formula & case & functional & remark & E(0/-1) − E$_{V}$, with E$_{V}$ of amorphous InGaZn$_{4}$O$_{7}$ [eV] \\
\hline
an O vacancy with added N near the interface of amorphous Al2O3 on amorphous InGaZn4O7 & 1.9 Å into the amorphous Al2O3 from interface 1 & TASK & one site in one model; the same calculation in HSE06 missed its lab check & 1.46 \\
O-deficient site (V_O) with added N close to the a-HfO$_{2}$/a-InGaZn$_{4}$O$_{7}$ interface & 0.2 Å into the amorphous HfO2 from interface 1 & r²SCAN & one site in one model; a metastable level in HSE06; the glass itself may hold the carrier; the same calculation in HSE06 missed its lab check & 1.04 \\